TiHf2V [F-43m]; PBEsol+SOC; magnetization M 0.3 μB per atom
NiAs-type TiAs [P63/mmc], at 6 GPa; r²SCAN; cell volume per atom 17 Å3/atom